a-SiO$_2$ (4.1 OH/nm²), band of the Si-O stretch of OH bonded to Si (mixed with the motion of the slab's own bonds; 4 modes per cell) at the reacting site after the step O-H* + SiMe3(NEt2) → O-SiMe2(NEt2)* + CH4, simulation cell of 1.5 nm² | r2SCAN+rVV10 (remark: not checked against measurements; one small patch, and a learned potential made the glass; the product may have lower forms) | surface-normal component of the infrared intensity per cell 160 km/mol
wurtzite GaN, P$_{N}$-Cd$_{Ga}$ complex, lowest-energy structure taken separately for each charge | DD-r2SCAN (remark: the pair may not be bound; not checked against measurements) | lowest principal elastic dipole moment at charge -1 and E$_F$ = E$_v$ (positive sign: defect expands the lattice) 28.0 eV | intermediate principal value of the elastic dipole tensor (positive = expansive) for charge state -1, Fermi level at the VBM 29.4 eV | largest principal value of the elastic dipole tensor in charge state -1 with the Fermi level at the VBM (positive for lattice expansion) 29.4 eV
amorphous phase of In-Ga-Zn-O with 1:3:6 cation stoichiometry, O atom (bonded to 2 Ga and 1 Zn; 3.08 Å from the defect) (the higher in shift of 2 such) at an O vacancy (charge +2; the missing O was bonded to 1 Ga and 3 Zn; nearest metals Ga at 2.0 Å, Zn at 2.1 Å, Zn at 2.7 Å, Zn at 2.8 Å and Ga at 3.4 Å) | DFT-r2SCAN (remark: not checked against measurements; a learned potential made the glass; without the cell's charged background, about 0.2 eV higher per unit of positive charge; with the core hole its sign may differ) | O 1s XPS binding energy shift (initial-state approximation) referenced to the mean of all O sites in the defect-free film 0.59 eV | initial-state O 1s core-level binding energy shift relative to the same atom in the defect-free structure 0.14 eV
the reaction NiCp2* + H* → Ni(Cp)* + CpH* on Ni/Si-terminated NiSi(111) precovered with 2.6 H per nm², 1.54 nm² cell | harmonic transition-state theory on optB88-vdW//rev-vdW-DF2 (remark: the same calculation in rev-vdW-DF2 missed its lab check on clean surfaces' barriers; the layer rearranges into a higher form than its reference, and a lower one may exist; the path may rise further; the barrier may be too low, as DFT didn't follow the whole path; only an estimate, as no saddle converged; may be too fast, as any rise to the separated fragments isn't counted) | 200 °C forward rate constant per site at unit coverages, log10(k/s⁻¹) 2.8 | 300 °C forward rate constant per site at unit coverages, log10(k/s⁻¹) 4.6 | 400 °C forward rate constant per site at unit coverages, log10(k/s⁻¹) 5.8
β-Ga$_2$O$_3$ (C2/m), Mg$_{Ga}$-F$_{O}$ complex, charge +1, spin 1/2, on the O site with 3 Ga at a mean 1.91 Å and the Ga site with 6 O at a mean 2.00 Å, about C1 symmetry, nucleus: F with 1 Ga at 1.90 Å and 1 Mg at 2.11 Å, part of the defect, 3.1 Å from the atom with the most spin | DFT-HSE06 (remark: in a test radical the isotropic part was over 25% off the all-electron value) | a$_{iso}$(¹⁹F) -3.33 MHz | anisotropic ¹⁹F hyperfine constant b (A∥ = a + 2b) 1.57 MHz
O interstitial near SiO$_2$ on polar-face 4H-SiC, 0.6 Å into the amorphous SiO2 from interface 2, the C face, (000-1), of 4H-SiC against SiO2, bonded to 1 C + 2 Si at charge +2, bonded to 2 Si at charge -2 | DFT-HSE06 (remark: one site in one model) | net magnetic moment (spin only) in charge state -2 0.00 μB | d$_{min}$ of the O atom (bond to Si, q = -2) 1.601 Å | partial charge of the oxygen atom from intrinsic atomic orbitals, charge state -2 -0.94 e
hydroxylated anatase TiO2(001), with 4.7 terminal OH per nm², surface O atom (bonded to H and 2 Ti; 1.3 Å below the adsorbate-free surface's top heavy atom) beside intact adsorbed Si(nPr)(OMe)3, coverage 0.78 per nm² | HSE06 ΔSCF on r2SCAN+rVV10 geometries (remark: its lab check passed, but had no case like this; the real surface's full reconstruction is left out) | O 1s core ionization energy (relative to the vacuum level of the surface with no adsorbate, calibrated using one experimental peak) 537.16 eV | O 1s core-level shift with respect to the substrate line 1.40 eV
OH-terminated amorphous HfO$_2$ (6.7 OH nm⁻²), Al atom (in AlCl2; bonded to 2 Cl, and to 2 O of the surface) of the adsorbed product of the step O-H* + AlCl3 → O-AlCl2* + HCl, θ = 0.84 nm⁻² | r2SCAN ΔSCF on r2SCAN+rVV10 geometries (remark: not checked against measurements; one small patch, and a learned potential made the glass; the product may have lower forms) | Al 2p3/2 CLS relative to Al coordinated to 3 Cl in an isolated AlCl$_3$ molecule -3.86 eV | initial-state component of the Al 2p3/2 binding energy shift with respect to Al coordinated by 3 Cl atoms in gaseous AlCl$_3$ -2.81 eV | final-state contribution to the Al 2p3/2 core-level shift relative to Al bonded to 3 Cl in gas-phase AlCl$_3$ -1.05 eV